## 4H-SiC, strontium dopant on a silicon site, 4H phase, silicon k position, net charge -2 on the defect
DFT (r2SCAN) results
off-centre shift of strontium relative to the lattice site: 0.03 Å